{"compound": "atomic H adsorbed on bare θ-TaN(0001), ending in Ta", "system": "coverage 1.12 per nm²", "method": "rev-vdW-DF2", "remark": "the surface is metastable, as it has a lower form", "shortest bond from adsorbate H to surface Ta [Å]": 2.00}